Simulation summary

Crystal; Space group; System; Method; E_f [eV/atom]; lab value
HfIrSiTe6; Pmn21; -; r2SCAN+rVV10; -0.3; -
HfTi₅Cr₆Ge₆; P2₁/m; -; r2SCAN meta-GGA; -0.4; -
AgSiTe₂; Pc; -; r2SCAN+rVV10; -0.1; -
NbSbO₄; P2₁/c; -; HSE06 hybrid DFT; -2.2; -
MnInO₂(BO₃); P1̄; -; r2SCAN+U; -2.1; -
ZnSc₂CrO₆; Ibca; -; r2SCAN+U; -2.9; -
NaCaSb; P6̄2m; -; r2SCAN meta-GGA; -1.0; -
silver aluminum oxide; I4̄2d; -; r2SCAN meta-GGA; -2.1; -
Sr₂Co₂ScN₃; C2/m; -; r2SCAN meta-GGA; -0.8; -
beta-selenium(IV) oxide; -; -; r2SCAN+rVV10; -0.8; SeO2 (P42/mbc): formation enthalpy -236.1 kJ/mol, or -0.8157 eV/atom (298 K)
RuV₂O₅; P1̄; -; HSE06 hybrid DFT; -2.1; -
Zn; P6/mmm; -; r2SCAN+rVV10; 0.1; -
LiBe₄N₃; Cmcm; -; r2SCAN meta-GGA; -1.0; -
Cu3Nb2O8; P-1; -; r2SCAN+U; -2.0; -
cobalt monosilicide; P2₁/c; -; r2SCAN meta-GGA; -0.5; CoSi (FeSi type, P213): formation enthalpy -0.52 eV/atom
NiGa2ZrN4; Cm; -; r2SCAN meta-GGA; -0.7; -
Nb₅Co₄Ge; C2/m; -; r2SCAN meta-GGA; -0.1; -
CrB-type vanadium monoboride; Cmcm; -; r2SCAN meta-GGA; -0.9; formation enthalpy -138.49 kJ/mol (298 K)
RuCu; P2/m; no spin; r2SCAN meta-GGA; 0.1; -
Ca₆La₄Fe₄Nb₄As₃PN₁₂S₂; Amm2; -; DFT (PBEsol); -1.3; -
MnAu6Zn; P4/mmm; -; r2SCAN meta-GGA; -0.2; -
YAl₂Si₂; P3̄m1; -; r2SCAN meta-GGA; -0.4; -
Cu₄IrO₄; Pmm2; -; r2SCAN meta-GGA; -0.6; -
GaRhSb₂O₈; Imm2; -; r2SCANh; -1.6; -